Simulation summary

crystal	space group	system	theory	remark	result
Fe2 Ge2 Ho1	I4/mmm	(001) face, terminated by half a layer of Ho over Ge	DFT-r2SCAN	-	surface energy 1.64 J/m2
Ge1 Li1 O5 Ta1	C2/c	(001) face, terminated by half a layer of LiGeO over O, from the bulk band edges	DFT-r2SCAN	-	ionization energy 7.75 eV
Mo1 Zn7	Fm-3m	(111) face, terminated by 4 Zn over MoZn3	DFT-r2SCAN	-	work function 4.18 eV
HfZrO4	Pc	Al on Hf's site next to La on Zr's site, an ordered alloy	DFT-HSE06	Al_Hf–La_Zr can rearrange into a lower defect	binding energy (positive if they attract) (Fermi level at mid-gap) 0.13 eV; binding energy (positive if they attract) (Fermi level at the conduction band's bottom) 0.13 eV
paracelsian-type SrGa2Si2O8	-	silicon vacancy, Wyckoff position 4e at (0.45, 0.7, 0.06)	DFT-HSE06	further charges may be stable	transition level above valence band (-2/-3) 4.22 eV; transition level below conduction band (-2/-3) 1.75 eV; transition level above valence band (-3/-4) 4.29 eV; transition level below conduction band (-3/-4) 1.68 eV
Cr1 Cu1 O2	P6_3/mmc	(10-11) face, terminated by half a layer of Cr over O	r2SCAN+U	-	outer atoms move out from slab middle (Cr) -0.35 Å
Lu3CuO6	P-1	(1-10) surface, ending in O over O and O, from the bulk band edges	DFT-HSE06	-	ionization energy 7.04 eV
Ba2 N3 Nb1	C2/c	(001) face, terminated by N over Ba, from the bulk band edges	DFT-r2SCAN	-	ionization energy 3.98 eV